crystal & space group & case & method & result \\
\hline
Sr7MgSn8F48 & Fm-3m & - & r2SCAN0 & formation energy -3.4 eV per atom \\
TlHo3Te2 & Immm & (001) face & r2SCAN+rVV10 & electron work function 3.2 eV \\
BaSr2(AsO4)2 & R-3m & - & r²SCAN & magnetic moment 0.0 Bohr magnetons per atom \\
Sc4HgS2 & Cmcm & - & r²SCAN & elongation of the Wulff polyhedron 1.15; flatness of the equilibrium crystal habit 1.01; Wulff area fraction of the main facet family 54 %; ⟨γ⟩_Wulff 1.051 J/m²; ΔEf (5 nm particle) -1.231 eV per atom; Wulff shape sphericity Ψ 0.90 \\